Computed values

[HSE] Ba3CaTi4O10 in No. 139: volume = 14 A^3/atom
[GGA-PBEsol] Zr3NbTi2Ge4 in No. 38, (100) biaxial strain, ε = +0.8%: volume = 18 A^3/atom
[r²SCAN] B1 NbC, (110) biaxial strain, ε = -1.6%: theoretical band-gap energy = 0.0 eV; vs measured: unstrained NbC (NaCl type, Fm-3m): band gap = 0 eV (a metal, no gap)
[r²SCAN] CuZn2P2O8 in P-1, -1.2% biaxial strain in the (100) plane: volume = 11 A^3/atom
[PET-OMat-S (machine-learned potential)] CoPt5 in No. 38: G_VRH = 52.64 GPa, Young's modulus E in the Hill approximation = 146.5 GPa, Poisson's ratio (Voigt–Reuss–Hill average) = 0.391, aggregate compressional wave velocity VP = 3.940 km s⁻¹, polycrystalline transverse sound velocity = 1.665 km s⁻¹, Debye temperature derived from elastic moduli = 226.9 K
[GGA-PBEsol] Ti8Ni in I4/mmm: ΔEf = 0.0 eV/atom
[HSEsol] C4H4TlI3N2 in P-1, at 2 GPa (remark: doubtful): directionally averaged hole effective mass (harmonic mean) = 3.278 m₀
[rev-vdW-DF2] GeC in No. 194: volume = 16 A^3/atom
[TASK] SrCr2O5 in No. 11, in the unit cell of SrV2O5: electronic density of states near the Fermi level (within about 0.4 eV) = 0.317 states/eV per atom, spin polarization near the Fermi level = 40.50 %, maximum local spin moment = 2.343 μB
[MN15-L] Sc2C in No. 164, at 16 GPa: R(589 nm) = 35.60 %, refractive index at 589 nm = 2.667, absorption index k at 589 nm = 1.766, refractive index at 193 nm = 1.605, absorption index k at 193 nm = 1.418
[GGA-PBEsol] Ru3Ir3Co in No. 8, 120° spiral spin structure: magnetization M = 0.0 Bohr magnetons per atom
[SevenNet-0 (machine-learned potential)] Au2CuSn in No. 160: softest optical mode frequency at q = 0 (negative if unstable) = 59.32 cm-1
[r²SCAN] Cr3Si-type Nb3Sb: lattice parameter a = 5.279 Å, D_calc = 9.040 g/cm³, nearest-neighbor distance averaged over all atoms = 2.717 Å; vs measured: a = 5.264 Å (β-W), density = 9.126 g/cm³ (β-W)
[HSE] Pb2CdS3 in No. 139, (110) biaxial strain, ε = +1.5%: volume = 26 A^3/atom
[SevenNet-l3i5 (machine-learned potential)] Pt5CuP in No. 123: volume = 15 A^3/atom
[r²SCAN] Cs3Cu2Cl3IBr in No. 119: ΔEf = -1.5 eV/atom
[HSE] Pb2VMo2Se10 in No. 164 (remark: doubtful: it includes the strain energy of another functional's geometry): ΔEf = -0.2 eV/atom
[vdW-DF] L12 PdCu3 in Pm-3m, -2% uniaxial strain along [001]: theoretical band-gap energy = 0.0 eV; vs measured: unstrained PdCu3 (Fm-3m): band gap = 0 eV (a metal, no gap)
[HSE] Ga2AlB2As5 in R3m, R3m order with 10% unlike pairs: theoretical band-gap energy = 0.9 eV
[r²SCAN] Sr2AgO2I in No. 166: elastic stiffness coefficient c33 = 86.12 GPa, elastic stiffness coefficient c44 = 14.56 GPa, Poisson's ratio (Voigt–Reuss–Hill average) = 0.331, aggregate compressional wave velocity VP = 3.905 km s⁻¹, polycrystalline transverse sound velocity = 1.961 km s⁻¹, Debye temperature derived from elastic moduli = 224.1 K
[DFT-LDA] C8H8ClNO6 in No. 2: theoretical band-gap energy = 2.6 eV
[r²SCAN] Sr2Y4Au4ZnAgIn6 in Imm2: ΔEf = -0.7 eV/atom
[r²SCAN] Pd6AuCu in P4/mmm, +1.2% uniaxial strain along [001]: average strain perpendicular to the loading direction = -0.482 %
[GGA-PBEsol] LiCdPS4 in I-4: theoretical lowest direct band-gap energy E_dir = 3.009 eV